Simulation summary

At the r²SCAN level, the IrSb (101̄0) surface in P6₃/mmc, no. 194 shows a work function of 4.82 eV.

According to the study of adsorption in BEEF-vdW (on RPBE's structures), the ScTi₅N₆ (101̄) surface in C2/m, no. 12 has a σ_BEEF-vdW(ΔE_ads(O)) of 0.37 eV.

At the r²SCANh level, Cu₁₆Cd₈Si₇CSe₂₄S₈ in Cm, no. 8 shows a V/N of 21.2 Å^3/atom.

At the r²SCAN level, the CsCl-type CaCd (210) surface shows a work function of 3.09 eV.

At the r²SCAN level, the LiMnSiO₄ (110) surface in Cmcm, no. 63 (remark: on (110), C next to Mn, H to O) shows a r2SCAN energy of CH₄ fragments coadsorbed on neighboring sites of 0.31 eV.

At the GGA-PBEsol level, the Al₅Ge (021) surface in Cmmm, no. 65 shows a work function of 4.20 eV.

According to r²SCANh, CaZn7Ge8Te8O48 in P312 has a calculated E_gap of 3.93 eV.

At the r²SCAN level, NaOCN in R3m, no. 160 shows a calculated E_gap of 4.99 eV.